Computed values

ZnBe2Se3 [Imm2]
functional: r2SCAN+rVV10
formation energy: -0.89 eV/atom

MgNi4Pt [F-43m, cubic]
functional: r2SCAN meta-GGA
formation energy: -0.14 eV/atom

Na2ZnIn3 [R-3m, rhombohedral]
functional: r2SCAN meta-GGA
formation energy: -0.13 eV/atom

Ba5Zn6 [Cmmm]
functional: r2SCAN+rVV10
formation energy: -0.16 eV/atom

TlDy3Te2 [Immm, orthorhombic]
functional: r2SCAN meta-GGA
formation energy: -1.24 eV/atom

Mg3FeO4 [Pm-3m]
functional: r2SCAN+U
formation energy: -2.63 eV/atom

magnesium sulphate [Cmcm, orthorhombic]
functional: r2SCAN+rVV10
formation energy: -2.18 eV/atom
experiment: formation enthalpy = -1284.9 kJ/mol (298 K)

Tl2Ag2HfTe4 [C2/m, monoclinic]
functional: HSE06 hybrid DFT
formation energy: -0.52 eV/atom

Sr2InTaO6 [I4/m, tetragonal]
functional: r2SCAN meta-GGA
formation energy: -2.97 eV/atom

TaNb2Au [P4_2/mmc, tetragonal]
functional: r2SCAN meta-GGA
formation energy: -0.11 eV/atom

Li4MgPd6Ag4Si16 [F-43m, cubic]
functional: r2SCAN meta-GGA
formation energy: -0.23 eV/atom

La3HfSb5 [P63/mcm]
functional: r2SCAN meta-GGA
formation energy: -1.20 eV/atom

Sc6SbO12 [R-3, rhombohedral]
functional: r2SCAN meta-GGA
formation energy: -3.30 eV/atom

AsSeS [C2/m, monoclinic]
functional: r2SCAN+D4
formation energy: -0.03 eV/atom

InVO2(SeO3)2 [Pm, monoclinic]
functional: r2SCAN+rVV10
formation energy: -1.56 eV/atom

MnPt2Se6 [C2/m, monoclinic]
functional: r2SCAN meta-GGA
formation energy: -0.52 eV/atom

Na4Fe(P3O9)2·4H2O [P-1, triclinic]
functional: r2SCAN+U
formation energy: -2.04 eV/atom

Ag2S3 [Fdd2]
functional: r2SCAN+rVV10
formation energy: 0.02 eV/atom

LaMg6Sn2 [P4/mmm, tetragonal]
functional: r2SCAN meta-GGA
formation energy: -0.29 eV/atom

Hf4Os5Al [P4/mmm, tetragonal]
functional: r2SCAN meta-GGA
formation energy: -0.70 eV/atom

Mn8Ge [I4/mmm, tetragonal]
functional: DFT (PBEsol)
formation energy: 0.00 eV/atom

Pr2Pt3Si5 [Ibam, orthorhombic]
functional: r2SCAN meta-GGA
formation energy: -1.04 eV/atom

KGaTe2 [I-42d, tetragonal]
functional: r2SCAN meta-GGA
formation energy: -0.81 eV/atom

Sc4FeAl3 [P4/mmm, tetragonal]
functional: r2SCAN meta-GGA
formation energy: -0.36 eV/atom